DFT results

crystal & space group & system & theory & remark & result \\
\hline
NiPtPdCu & F4̄3m & - & TASK & - & mean density of states in a window of roughly ±0.2 eV centred on EF 0.859 states/eV per atom; avg. Fermi velocity vF 2.721 10⁵ m/s; spin polarisation of the electronic states near the Fermi level -76.49 %; maximum local spin moment 1.036 μ_B \\
Fe₃Co₃Pt₄ & P3m1 & - & EAM (force field) & - & Hill shear modulus 54.52 GPa; E_VRH 149.9 GPa; elastic tensor component C11 272.0 GPa; elastic tensor component C12 189.4 GPa; elastic tensor component C13 143.4 GPa; elastic tensor component C33 301.3 GPa \\
CO2 & R-3c & - & r2SCAN+rVV10 & - & effective mass of electrons 0.70 mₑ \\
La₂ScTe & R3̄m & - & HSE06 & - & mean atomic volume 34.2 Å³ per atom \\
Ta7Li6 & R-3m & - & N12 & - & mean atomic volume 15.7 Å³ per atom \\
KNiO6I & P312 & +1.2% uniaxial strain along [0001] & vdW-DF-C09 & - & effective mass of electrons 2.78 mₑ \\
CdTaNi₂ & P4/mmm & - & LDA (VWN) & - & calculated band gap Eg 0.00 eV \\
MgCdHg₂Te₄ & Pmm2 & - & HSE06 & - & calculated band gap Eg 1.02 eV \\
K₂TaAlO₆ & Fm3̄m & - & HSE06 & - & mean atomic volume 11.9 Å³ per atom \\
In₃Ga₂P₂Bi₃ & R3m & same cell size and shape as In₃Ga₂P₂Sb₃ & HSE06 & - & calculated band gap Eg 0.00 eV \\
1T-Lu₂CCl₂ & P3̄m1 & - & MACE-MPA-0+D3(BJ) (machine-learned potential) & - & Hill shear modulus 19.31 GPa; E_VRH 49.29 GPa; elastic tensor component C11 136.5 GPa; elastic tensor component C12 38.96 GPa; elastic tensor component C13 3.38 GPa; elastic tensor component C33 39.28 GPa \\
PtNi₇ & P6̄m2 & - & PBEsol & - & mean atomic volume 11.1 Å³ per atom \\
SbAs3Te6 & P21/m & - & optPBE-vdW & - & effective mass of electrons 0.21 mₑ \\
CrGeO₄ & P4̄2₁m & - & r2SCAN & - & mean density of states in a window of roughly ±0.4 eV centred on EF 0.170 states/eV per atom; spin polarisation of the electronic states near the Fermi level 99.37 %; maximum local spin moment 2.181 μ_B \\
Zn₂Ge₃O₈ & C2/m & - & r2SCAN & - & effective mass of electrons 0.28 mₑ \\
Mg₃SSe₂ & Immm & - & HSE06 & - & mean atomic volume 19.3 Å³ per atom \\
Pb3S2Te & C2/m & C2/m order & HSE06 & - & ρ_calc 7.724 g/cm^3; average distance from each atom to its closest neighbor 2.981 Å; cell parameter a 7.529 Å; lattice constant b 13.09 Å; unit-cell edge length c 7.538 Å; conventional-cell β 109.7 ° \\
BaSrPb & P4/nmm & - & HSE06 & without LO-TO splitting & highest optical phonon frequency at Γ 131 1/cm \\
Zr₈V & I4/mmm & -3% (001) biaxial strain & r2SCAN & - & mean atomic volume 21.9 Å³ per atom \\
ordered Sc₀.₆Ga₀.₄N & I4̄m2 & - & PET-MAD-S 1.6+D3(BJ) (machine-learned potential) & - & mean atomic volume 13.0 Å³ per atom \\
Cr₃Sn & Pm3̄n & - & WC & - & ΔHf 0.21 eV per atom \\
Mo₃Se₅Te & Cm & - & rev-vdW-DF2 & - & cell parameter a 13.39 Å; lattice constant b 3.346 Å; unit-cell edge length c 10.19 Å; ρ_calc 6.989 g/cm^3; average distance from each atom to its closest neighbor 2.559 Å; conventional-cell β 122.5 ° \\
Zr2PtCo & P21/m & - & MACE-MPA-0 (machine-learned potential) & - & ΔHf -0.71 eV per atom \\
AlGaP₂Te₄Se₄ & P1 & -0.5% uniaxial strain parallel to [100] & TASK & doubtful & hole effective mass (harmonic mean over directions) 0.799 mₑ \\